| crystal | space group | case | method | remark | result |
|---|---|---|---|---|---|
| splitting of surface-bound HCOOH into surface-bound CHOH and O on the ruthenium (0001) surface already carrying 1.9 ethylcyclopentadienyl ligands per square nanometer | - | slab cell with a surface area of 1.59 nm² | optB88-vdW//rev-vdW-DF2 | the same calculation in rev-vdW-DF2 missed its lab check on clean surfaces' barriers | activation barrier from the adsorbed reactant 0.77 eV |
| amorphous oxide with a metal composition of In:Ga:Zn = 4:2:3 | - | Ga atom (bonded to 4 O; 2.77 Å from the defect) at interstitial H (charge -1; as H on metal; nearest metals In at 1.8 Å, Zn at 1.8 Å, Ga at 2.8 Å, In at 2.9 Å and Zn at 3.0 Å) | r2SCAN | not checked against measurements; a learned potential made the glass; usually not the lowest form at this charge; without the cell's charged background, about 0.2 eV higher per unit of positive charge; with the core hole its sign may differ | initial-state Ga 1s binding-energy shift (relative to its element's mean in the defect-free film) -0.33 eV; initial-state Ga 1s binding-energy shift (relative to the same atom without the defect) -0.38 eV |
| H interstitial in amorphous InGaZnO4 (cooling rate 270 K/ps) | - | 168-atom supercell, sample 5 | r²SCAN + transition-state theory | a learned potential made the glass; the activation energy is too high, to judge by measurements | log10 of the defect's diffusivity in cm²/s (charge +1, at 100 °C) -15.1; log10 of the defect's diffusivity in cm²/s (charge +1, at 200 °C) -12.3; log10 of the defect's diffusivity in cm²/s (charge +1, at 300 °C) -10.5; log10 of the defect's diffusivity in cm²/s (charge +1, at 400 °C) -9.3 |
| the second transition state in the aqueous cleavage of the Hf-O bond of Hf(OH)3-OZr(OH)3 (a cluster model of doped or mixed HfO2) by HF | - | 3 further explicit waters, etchant at 1 mol/L, a path on which the metal first binds the new group; at this point: Hf-O breaks | B3LYP-D4/C-PCM | - | Hf-O distance (bond to the leaving group) 3.317 Å; magnitude of the imaginary frequency 105 cm-1 |
| a-SiO2 with a surface OH coverage of 4.1 per nm² | - | reaction [C4H12NSi]* + Mo(cht)(CO)3 → [C4H12NSi]Mo(cht)(CO)2* + CO (Mo(cht)(CO)3 = tricarbonyl(cycloheptatriene)molybdenum) at a full inhibitor layer of bis(dimethylamino)dimethylsilane (bound by SiMe2(NMe2)2 + H* → SiC4H12N* + C2H7N; 2.1 per nm²), in-plane cell area 1.45 nm² | r²SCAN+rVV10 | not checked against measurements; from a constrained structure, not a true saddle; one patch of a glass that a learned potential made; the reference layer relaxed to a lower form; the slab has a lower form | transition-state energy (relative to the separated reactants) 0.72 eV; activation barrier (from the adsorbed state) 1.56 eV |
| diamond cubic Si | Fd-3m | interstitial Ta, net spin 3 μB at charge +2 and 2 μB at charge +1 | HSE06 | the spin is unsure; such barriers missed their lab check, and real ones can be far lower | Marcus capture barrier (electron capture at charge +2) 1.92 eV; classical capture barrier from the configuration-coordinate curves (hole capture at charge +1) 0.11 eV; Marcus capture barrier (hole capture at charge +1) 0.11 eV |
| amorphous Ga2O3 (a-Ga2O3) | - | nearest metal to an H on metal at an O vacancy holding two H (charge 0) | LAK on r²SCAN geometries | such values missed their lab check; a learned potential made the glass | size of the quadrupole coupling C_Q of ⁷¹Ga (mean over 8 sites where that is Ga) 20.1 MHz; size of the quadrupole coupling C_Q of ⁷¹Ga (lowest of 8 sites where that is Ga) 4.7 MHz; size of the quadrupole coupling C_Q of ⁷¹Ga (highest of 8 sites where that is Ga) 40.6 MHz; scatter (1σ) of the size of the quadrupole coupling C_Q of ⁷¹Ga (over 8 sites where that is Ga) 11.3 MHz |
| elementary step CH3N(CH)CH3* → CH3N(C)CH3* + H* at the Al/Co-terminated (110) surface of CoAl | - | - | optB88-vdW//rev-vdW-DF2 | the same calculation in rev-vdW-DF2 missed its lab check; the saddle is mainly another motion than the bond's breaking | activation barrier from the adsorbed reactant 0.20 eV |
| gaseous CoHF2 | - | name: difluorohydridocobalt | PBE0-D3(BJ)//ωB97X-D3(BJ) | not checked against measurements | vertical ionization energy 11.08 eV; adiabatic ionization energy (the cation is rearranged) 8.00 eV; vertical electron affinity 1.89 eV; adiabatic electron affinity 2.86 eV |
| β-N4Si3 | - | complex of an oxygen interstitial and an oxygen interstitial, charge -1, spin 1/2, about C1 symmetry, nucleus: Si with 1 O at 1.59 Å and 3 N at 1.69 to 1.71 Å, 1.71 Å from the atom with the most spin | r²SCAN on HSE06 geometries | the isotropic part lacks core polarization | isotropic ²⁹Si hyperfine coupling a 22.2 MHz; axial ²⁹Si hyperfine coupling b (A∥ = a + 2b) -1.75 MHz |
| TiN (100), bare | - | reaction Mo(PhEt)2 → Mo(PhEt)* + PhEt* (Mo(PhEt)2 = bis(ethylbenzene)molybdenum) at a full inhibitor layer of pyridine (bound by pyridine → C5H4N* + ½ H2; 4.5 per nm²), less one molecule per cell,, 1.78 nm² periodic slab, gas held at 10 Pa | transition-state theory on optB88-vdW//r²SCAN+rVV10 | not checked against measurements; from a constrained structure, not a true saddle; with estimated vibrations | log10 of the rate constant of the reaction from the adsorbed state in s⁻¹ (250 °C) -37.1 |
| clean (110) surface of molybdenum | - | reaction [C6H17N2Si]* + Mo(PhEt)2 → [C6H17N2Si]Mo(PhEt)* + PhEt (Mo(PhEt)2 = bis(ethylbenzene)molybdenum) at a full inhibitor layer of bis(dimethylamino)dimethylsilane (bound by SiMe2(NMe2)2 → SiC6H17N2* + ½ H2; 2.0 per nm²), 1.54 nm² periodic slab, gas held at 10 Pa | transition-state theory on r²SCAN+rVV10 | not checked against measurements; a structure isn't fully relaxed; an unconfirmed saddle; with estimated vibrations | log10 of the net rate per site in s⁻¹, ignoring competing reactions (150 °C) -26.1; log10 of the net rate per site in s⁻¹, ignoring competing reactions (250 °C) -20.9; log10 of the net rate per site in s⁻¹, ignoring competing reactions (350 °C) -17.3 |